First-principles data

VRu3, (111) film, about 9 Å thick, with Zn for the outermost Ru | DFT (PBEsol) | electron work function: 4.83 eV